Formula  Space group  Case  Functional  Remark  Surface energy per unit area [J m-2]
SnGaCu2La(100) slab  P4/nmm  10.9 Å thick layer  rMS-RPBEl  doubtful: it includes the strain energy of another functional's geometry  1.2
Hf2Y2N3(001) slab  C2/m  10.9 Å thick layer  r2SCAN+SOC  doubtful: it includes the strain energy of another functional's geometry  1.8
Al4GaY5(110) slab  P4/mmm  10.1 Å thick layer  r2SCAN  -  1.1
NbCuO3(010) slab  P-1  13.5 Å thick layer  HSE06  doubtful: it includes the strain energy of another functional's geometry  0.6
Sc2SbSe  P-6m2  (11-20) surface, 9.8 Å film  LDA  doubtful: it includes the strain energy of another functional's geometry  1.1
Ga3In2Sb5(100) slab  I-4m2  8.9 Å thick layer  PBEsol+D3  doubtful: it includes the strain energy of another functional's geometry  0.7
AlZn3(11-20) slab  R-3m  7.0 Å thick layer  PBEsol  -  1.0
Zr3AlN  Cmcm  (110) surface, 9.6 Å film  PBEsol  -  2.3
Nb4SnC2P  P-6m2  (11-20) surface, 4.9 Å film  SevenNet-l3i5 (machine-learned potential)  -  1.9
In2Cs2As2O(010) slab  C2/m  8.7 Å thick layer  PBEsol  -  0.5
Rh2SrB2(010) slab  Fddd  9.3 Å thick layer  r2SCAN  -  1.6
Pb4S3Se(100) slab  Pmmn  6.3 Å thick layer  r2SCAN  -  0.6
MnFe2Co  P-6m2  (11-20) surface, 6.1 Å film  r2SCAN  doubtful  1.7
Nb2Ta9(001) slab  C2/m  10.9 Å thick layer  r2SCAN+SOC  -  3.0
Al2In3P4As(100) slab  Imm2  8.1 Å thick layer  HSE06  -  0.7
NiIr2(101) slab  I4/mmm  10.4 Å thick layer  vdW-DF-cx  -  3.4